crystal; functional; result
the gas-phase oxidative addition IrCl(CO)3 + SiH2Cl2 → Ir(SiH2Cl)Cl2(CO)3; ωB97M-V//ωB97X-D3(BJ); "Eckart tunneling factor at the highest transition state (100 °C) 1; Eckart tunneling factor at the highest transition state (200 °C) 1; Eckart tunneling factor at the highest transition state (300 °C) 1; Eckart tunneling factor at the highest transition state (400 °C) 1"
gas-phase oxidative addition Mo(EtCp)2 + H2 → MoH2(EtCp)2; ωB97M-V//ωB97X-D3(BJ); "Eckart tunneling factor at the highest transition state (100 °C, triplet path) 1.3; Eckart tunneling factor at the highest transition state (200 °C, triplet path) 1.2; Eckart tunneling factor at the highest transition state (300 °C, triplet path) 1.1; Eckart tunneling factor at the highest transition state (400 °C, triplet path) 1.1"
reaction of Si(CH3)4 with HBr to form SiBr(CH3)3 and CH4 in the gas phase; ωB97M-V//ωB97X-D3(BJ); "Eckart tunneling factor at the highest transition state (100 °C) 1; Eckart tunneling factor at the highest transition state (200 °C) 1; Eckart tunneling factor at the highest transition state (300 °C) 1; Eckart tunneling factor at the highest transition state (400 °C) 1"
reaction of NbCl5 with CH3CH2OH to form Nb(CH3CH2O)Cl4 and HCl in the gas phase; ωB97M-V//ωB97X-D3(BJ); "Eckart tunneling factor at the highest transition state (100 °C) 1; Eckart tunneling factor at the highest transition state (200 °C) 1; Eckart tunneling factor at the highest transition state (300 °C) 1; Eckart tunneling factor at the highest transition state (400 °C) 1"
the gas-phase protolysis W(OH)3Br2 + H2O → W(OH)4Br + HBr; ωB97M-V//ωB97X-D3(BJ); "Eckart tunneling factor at the highest transition state (100 °C) 1; Eckart tunneling factor at the highest transition state (200 °C) 1; Eckart tunneling factor at the highest transition state (300 °C) 1; Eckart tunneling factor at the highest transition state (400 °C) 1"